Computed values

With HISS, we obtain for Sc on Hf's site next to interstitial H in monoclinic HfO2 (space group P21/c) (net spin 1 μB at charge +1 and 0 μB at charge 0) (remark: the host also self-traps holes; from an extrapolated curve; such barriers missed their lab check, and real ones can be far lower) a classical capture barrier from the configuration-coordinate curves (hole capture at charge 0) of 0.05 eV and a Marcus capture barrier (hole capture at charge 0) of 0.05 eV. Calculations on the gas-phase dissociative electron attachment e⁻ + GeCl2(OiPr) → GeCl2 + OiPr⁻ with PBE0-D3(BJ)//ωB97X-D3(BJ) (remark: not checked against measurements) yield a thermochemical threshold energy at 0 K of 0.11 eV. Calculations on a C atom (bonded to H, 2 C and Os; one of 10 alike) of gaseous bis(cyclopentadienyl)osmium (OsCp2) (isolated gas-phase molecule) with r²SCAN+rVV10 yield a bond length C-H of 1.08 Å, a bond length C-C of 1.43 Å and a bond length C-Os of 2.18 Å. With r²SCAN-D4//ωB97X-D3(BJ), we obtain for the Cl⁻ + LaFCl⁺ ion-pair channel of gas-phase LaFCl2 under electron impact (remark: not checked against measurements) a thermochemical threshold energy at 0 K of 7.51 eV. Calculations on a Ga atom (neighbours O at 1.87, 1.90, 1.93, 1.96 and 1.99 Å; nearest metal Ga at 2.90 Å; 4.67 Å from the defect) at an O vacancy holding one H (charge 0; as H on metal; the missing O was bonded to 3 Ga; nearest metals Ga at 1.7 Å, Ga at 1.9 Å, Ga at 2.5 Å, Ga at 3.3 Å and Ga at 3.3 Å) in amorphous-phase Ga2O3 with HSE06 on r²SCAN geometries (remark: not checked against measurements; a learned potential made the glass; this method's Ga and In couplings were 30 to 70% too small in two measured radicals; the isotropic part lacks core polarization; this form is never the stable one in HSE06) yield an isotropic ⁶⁹Ga hyperfine coupling of 88.0 MHz, a principal ⁶⁹Ga hyperfine value (smallest in size) of 85.0 MHz, a principal ⁶⁹Ga hyperfine value (middle in size) of 85.0 MHz and a principal ⁶⁹Ga hyperfine value (largest in size) of 93.0 MHz. With PBEsol, we obtain for the band of the scissor of SiH2 bonded to two Ge (2 modes per cell) at the reacting site before the step H* + H* → H2(g) (with both atoms from the first of two neighbouring top atoms that aren't dimerised (SiH-H and SiH-H); each site atom also has an outer H) on H-covered Ge(001)-2×1, with its top layer of Si (A_cell = 2.6 nm²) (remark: not checked against measurements; rough, from few k-points) an infrared intensity (per cell, summed over both in-plane directions) of 14 km/mol. Calculations on 1/6[11-2](111) slip in zinc telluride (space group F-43m, no. 216) (glide-set plane, p-type with a carrier density of 10×10²⁰ cm^-3) with r2SCAN (remark: not checked against measurements) yield a unstable stacking fault energy (relaxed only along the normal) of 511 mJ/m², a fraction of the slip at the energy's maximum (relaxed only along the normal) of 0.5, a greatest restoring stress (relaxed only along the normal) of 7.25 GPa and a fault energy after the whole slip (relaxed only along the normal) of 21.9 mJ/m². Calculations on the seventh transition state in the aqueous cleavage of the Si-N bond of Si(NH2)3-N(SiH3)2 (a cluster model of silicon nitride) by water (helped by NH4⁺) (3 further explicit waters, etchant at 1 mol/L, associative path; at this point: Si-N breaks) with ωB97M-V/SMD//B3LYP-D4 yield a Si-N Wiberg bond order (bond to the leaving group) of 0.17, an intrinsic atomic orbital charge on the central Si of 1.75 e and an intrinsic atomic orbital charge on the leaving N of -1.13 e. Calculations on an O vacancy (charge +1; the missing O was bonded to 1 Ga and 2 Zn; nearest metals Ga at 1.8 Å, Zn at 2.0 Å, Zn at 2.3 Å, Ga at 3.2 Å and Ga at 3.5 Å) in amorphous phase of In-Ga-Zn-O with 1:4:1 cation stoichiometry with HSE06 on r²SCAN geometries (remark: not checked against measurements; a learned potential made the glass; this form is never the stable one in HSE06) yield a standard deviation of the whole ESR pattern from In, Ga and H hyperfine splittings of 79.6 mT, a standard deviation of the whole ESR pattern from In, Ga and H hyperfine splittings (without the nucleus that adds most) of 18.3 mT and a participation ratio of the spin (as a share of a cell of about 170 atoms) of 0.033. Calculations on the reaction Zn-O + HF → Zn-F + H-O of one molecule with one Zn-O bond in vitreous InGaZnO4 (at one 2.05 Å bond picked for a low transition state, with the attacked Zn bonded to 4 O, and the leaving O to 2 Ga and 2 Zn at angles of 99°, 113° and 126° to the bond, in the product) with r²SCAN+rVV10 (remark: a learned potential made the glass; other bonds change too; the molecule falls apart with no barrier) yield a Bader charge of the attacked Zn of 1.33 e, a Bader charge of the leaving O of -1.33 e, a Bader charge of the molecule's F of -0.78 e and a Bader charge of the transferred H of 0.66 e. With PBEsol, we obtain for the oxygen interstitial (O_i) in β-silicon nitride (space group P63/m, no. 176) (in the most stable geometry along its diffusion pathway) (remark: a rival form or path lies close; not checked against measurements) a relaxation volume (charge -2, Fermi level at the valence band top) of 3.2 Å³ and a relaxation volume (charge -2, Fermi level at the conduction band bottom) of -1.0 Å³. With HSE06 + transition-state theory with r²SCAN prefactors, we obtain for oxygen vacancy in amorphous In–Ga–Zn–O (In:Ga:Zn = 3:1:1) (number of atoms: 168, sample index: 2) (remark: a learned potential made the glass; not checked against measurements) a log10 of the defect's diffusivity in cm²/s (charge +2, at 100 °C) of -23.5, a log10 of the defect's diffusivity in cm²/s (charge +2, at 200 °C) of -18.8, a log10 of the defect's diffusivity in cm²/s (charge +2, at 300 °C) of -15.8 and a log10 of the defect's diffusivity in cm²/s (charge +2, at 400 °C) of -13.7. Calculations on a freestanding (-111)-oriented monoclinic ZrO2 (P21/c) thin film with a thickness of 8 cation layers (pristine surface) with r²SCAN+rVV10 (remark: not checked against measurements) yield a surface energy (mean of both faces) of 1.36 J/m², an energy relative to the bulk monoclinic (P21/c) phase of 235.8 meV per cation and a magnitude of the difference between its faces' vacuum levels of 0.00 eV. With r²SCAN+rVV10, we obtain for HfCl4 adsorbed on amorphous Al2O3 with 7.2 OH per 100 Å² of surface (slab cell with a surface area of 1.11 nm²) (remark: not checked against measurements; includes a surface proton's move; one patch of a glass that a learned potential made; the slab has a lower form) a molecular adsorption energy (negative if bound) of -2.61 eV. With r²SCAN+rVV10, we obtain for tricarbonyl(2,3-dimethylbutadiene)ruthenium adsorbed on H-terminated Si(100)-(2×1), one H per surface dimer atom (slab cell with a surface area of 1.18 nm²) a shortest distance from the molecule's Ru to the surface's H of 3.14 Å. With r2SCAN, we obtain for a Zn atom (bonded to 4 O at 1.93 to 2.06 Å) in amorphous InZnO_x (In/Zn = 1/1) (quenched structure 3, no defects) (remark: such values missed their lab check; a learned potential made the glass) a quadrupole coupling C_Q of ⁶⁷Zn of -15.0 MHz and a field-gradient asymmetry η of 0.48. Calculations on the reaction Ta(N(CH3)2)2(NH2)* + H* → Ta(N(CH3)2)(NH2)* + HN(CH3)2* on N-terminated ε-TaN(10-11) with harmonic transition-state theory on rev-vdW-DF2 (remark: this method missed its lab check on barriers; the saddle is only one stage's, and another may be higher; DFT didn't follow the whole path) yield a log10 of the forward rate constant in s⁻¹ (200 °C, per site at unit coverages) of -12.6, a log10 of the forward rate constant in s⁻¹ (300 °C, per site at unit coverages) of -8.0, a log10 of the forward rate constant in s⁻¹ (400 °C, per site at unit coverages) of -4.7 and a log10 of the backward rate constant in s⁻¹ (300 °C, per site at unit coverages) of -2.2. Calculations on the reaction Hf(NMe2)4 → C8H23HfN4* + H* (by C-H scission; Hf(NMe2)4 = tetrakis(dimethylamido)hafnium) at a full inhibitor layer of (dimethylamino)trimethylsilane (bound by SiMe3(NMe2) → SiC5H14N* + ½ H2; 2.0 per nm²), less one molecule per cell, on clean tungsten (110) surface (slab cell with a surface area of 1.48 nm²) with r²SCAN+rVV10 (remark: an unconfirmed saddle) yield a reacting C-H distance at the transition state of 1.37 Å, a reacting H-W distance at the transition state of 1.86 Å and a reacting C-W distance at the transition state of 2.45 Å. Calculations on Li on Zn's site in wurtzite ZnO (space group P63mc) (charge -1, no free-carrier scattering, 1e20 defects/cm³) with r²SCAN + T-matrix and Boltzmann transport (remark: this method missed its lab check on dopants that give free carriers) yield a mean phonon-defect scattering rate from the mass change alone (1.5 THz) of 0.59 ns⁻¹, a mean phonon-defect scattering rate from the mass change alone (2 THz) of 1.7 ns⁻¹, a mean phonon-defect scattering rate from the mass change alone (3 THz) of 12 ns⁻¹ and a mean phonon-defect scattering rate from the mass change alone (4 THz) of 32 ns⁻¹. Calculations on an isolated pair of neutral F and Nb atoms (lowest electronic state found, head-on collision, by centre-of-mass energy) with scalar-relativistic Hartree-Fock (remark: not checked against measurements) yield a distance of closest approach (at 1 eV) of 1.462 Å, a distance of closest approach (at 3 eV) of 1.405 Å, a distance of closest approach (at 10 eV) of 1.273 Å, a distance of closest approach (at 30 eV) of 1.088 Å, a distance of closest approach (at 100 eV) of 0.857 Å and a distance of closest approach (at 300 eV) of 0.661 Å. With r²SCAN on r²SCAN+rVV10 geometries, we obtain for a C atom (in C5H9N2, which has no bond to the surface; bonded to 3 H and N; one of 2 alike) of reacted 1,3-dimethylimidazol-2-ylidene (turned into C5H9N2 (with H from the slab, with no bond to the surface)) on Ru(0001) with 1 ML of H in fcc sites (adsorbate coverage of 0.99 per nm²) (remark: other products may be lower) a Bader charge of C (ground state) of 0.29 e and a range of the initial-state C 1s shifts over the like atoms (highest less lowest) of 0.10 eV. With optB88-vdW//rev-vdW-DF2, we obtain for SiH3N(CH3)2(ads) on Si-terminated MoSi2(112), tetragonal phase (remark: the same calculation in rev-vdW-DF2 missed its lab check on binding energies) a harmonic free energy of adsorption at 10 Pa (200 °C) of 0.10 eV, a harmonic free energy of adsorption at 10 Pa (300 °C) of 0.37 eV and a harmonic free energy of adsorption at 10 Pa (400 °C) of 0.65 eV. With PBEsol, we obtain for pararammelsbergite (nickel diarsenide) (r2SCAN-optimized geometry with lattice parameters a < b < c) a ballistic conductance per area (across the (111) plane) of 0.159 ×10¹⁵ S/m². With ωB97X-D3(BJ), we obtain for gaseous Mo(EtCp)H2⁻ (quintet, anion of: (ethylcyclopentadienyl)dihydridomolybdenum) (remark: a ground state's spin is unsure) a zero-point energy of 4.057 eV.